We ran PBEsol on HSE06 geometries on a defect pair of the Ga vacancy and an In-on-Ga substitution (V_Ga–In_Ga) in wurtzite gallium mononitride (charge -1, spin 1, about Cs symmetry, nucleus: Ga with 4 N at 1.85 to 1.98 Å, 3.3 Å from the atom with the most spin, mean of 2 alike) and found that its ⁶⁹Ga quadrupole coupling constant is -23.3 MHz and its Voronoi atomic spin population ρ is 0.001 electrons.